Simulation summary

compound	symmetry	method	volume [Å³/atom]
Sc2InN3	C2/m	PET-OMat-S (machine-learned potential)	12
Ti2TaMoSi4	Pmm2	GGA-PBE	15